antiperovskite SnSr3O, point defect Ca_Sr, 1/24 substitution by LDA (remark: doubtful: it includes the strain energy of another functional's geometry) -> substitution energy -0.13 eV
strontium lead bromide (SrPb2Br6) (C2/m, No. 12) by HSE06 -> m_h* (harmonic average over directions) 1.822 mₑ
hafnium zirconium niobium nitride (HfZr2NbN4) (R3m, No. 160), (11-20)-oriented surface, thickness t = 7.9 Å by r²SCAN -> WF 3.24 eV
Cs2Ag2TiS4 (P42/mcm), Sb substituting for Ti, 1 in 4 by SevenNet-0+D3(BJ) (machine-learned potential) -> substitution energy 4.18 eV
(100) RbPO3 surface (P21/c, No. 14), thickness t = 11.9 Å by PBEsol+D3(BJ) -> ionization energy 6.11 eV
SrScPt2Zn intermetallic (I-4m2, No. 119), (100)-oriented surface, thickness t = 6.3 Å by GGA-PBEsol -> electronic DOS in a window of about ±0.2 eV centered on the Fermi energy 0.496 states/eV per atom
Cs3GeF7 (P4/mbm, No. 127) by B3PW91 -> calculated maximum gap around the Fermi energy 7.136 eV, calculated energy of the lowest unoccupied state relative to the highest occupied state 7.136 eV
HfZrGe2As2 (P4mm), neutral As vacancy (9-fold site), 24-atom cell, from the pure elements by SCAN+rVV10 (remark: doubtful: it includes the strain energy of another functional's geometry) -> formation energy 2.50 eV
Sc3RhIn3Sn2 intermetallic (P-62m, No. 189), (10-10)-oriented surface, thickness t = 12.7 Å by GGA-PBEsol -> WF 3.84 eV
CaMg3 intermetallic (P63/mmc, No. 194), point defect Sr_Ca, 1/12 substitution by r²SCAN -> electronic DOS in a window of about ±0.4 eV centered on the Fermi energy 0.554 states/eV per atom
(110) tetragonal CeC2 surface, thickness t = 10.5 Å by HSE06 (remark: doubtful: it includes the strain energy of another functional's geometry) -> γ_surf 0.75 J m-2
lanthanum cobalt nickel phosphide (LaCoNiP2) (I-4m2, No. 119) by r²SCAN -> lattice constant a 3.808 Å, lattice parameter c 11.12 Å, calculated density 6.557 g/cm³, average nearest-neighbor distance 2.416 Å, shortest interatomic contact 2.235 Å
Ti6CuGa2 intermetallic (P-62m, No. 189), point defect Hf_Ti (12-fold site), 1/18 substitution by r²SCAN -> electronic DOS in a window of about ±0.4 eV centered on the Fermi energy 1.039 states/eV per atom
ordered CdSe0.75Te0.25 (Pm, No. 6), point defect Cl_Se (site 3 of 3), 1/12 substitution by GGA-PBEsol -> substitution energy 0.33 eV
Ti2CrCo intermetallic (Fm-3m, No. 225) by MACE-MPA-0 (machine-learned potential) -> atomic volume 13.3 Å³ per atom
ordered CaIn0.5Ga0.5N (P4mm, No. 99), neutral point defect H_i, 24-atom host supercell by r2SCAN+SOC (remark: doubtful) -> electronic DOS in a window of about ±0.4 eV centered on the Fermi energy 0.090 states/eV per atom